amorphous Ga-Zn oxide (Ga:Zn = 5:1), Zn atom (bonded to 5 O at 1.95 to 2.27 Å), defect-free, quenched sample 6; r2SCAN with semicore states (remark: such values missed their lab check; a learned potential made the glass); ⁶⁷Zn quadrupolar coupling constant C_Q: 32.1 MHz
gallium zinc oxide (amorphous, 1 Ga per 5 Zn), Zn atom (bonded to 4 O; 3.28 Å from the defect) at interstitial H (charge +1; as a hydroxyl; nearest metals Zn at 2.3 Å, Zn at 2.5 Å, Zn at 2.5 Å, Zn at 2.6 Å and Zn at 2.7 Å); LAK on r2SCAN geometries (remark: such values missed their lab check; a learned potential made the glass); ⁶⁷Zn quadrupolar coupling constant C_Q: 24.5 MHz
a-In–Ga–Zn–O with cation ratio In:Ga:Zn = 4:1:1, Zn atom (neighbours O at 1.95, 1.96, 1.97 and 2.00 Å; nearest metal In at 3.02 Å; 2.5 Å from the defect) at interstitial H (charge +1; as a hydroxyl; nearest metals Zn at 2.5 Å, In at 2.6 Å, In at 2.6 Å, In at 3.3 Å and Zn at 3.4 Å); LAK on r2SCAN geometries (remark: such values missed their lab check; a learned potential made the glass); ⁶⁷Zn quadrupolar coupling constant C_Q: 15.0 MHz; ηQ: 0.65
a-In–Ga–Zn–O with cation ratio In:Ga:Zn = 2:1:3, Zn atom (bonded to 4 O; to 5 O without the defect; 2.32 Å from the defect) at an O vacancy (charge 0; the missing O was bonded to 3 In and 1 Zn; nearest metals In at 1.9 Å, Zn at 2.3 Å, In at 2.4 Å, In at 2.5 Å and Zn at 2.8 Å); HSE06 on r2SCAN geometries (remark: such values missed their lab check; a learned potential made the glass; it may ionize in a larger cell); ⁶⁷Zn quadrupolar coupling constant C_Q: -21.4 MHz